DFT results

formula & system & functional & shortest Mg-Si distance from the solute [Å] & shortest Mg-W distance from the solute [Å] & Bader charge of the magnesium solute [e] & Voronoi volume of the Mg solute [Å^3] \\
\hline
magnesium substituted for silicon at the (114)[1$\bar{1}$0] symmetrical tilt grain boundary in C11b-structured WSi$_2$ & solute at its minimum-energy site, area per solute 0.82 nm² & r²SCAN & 2.47 & 2.68 & 1.59 & 16.4 \\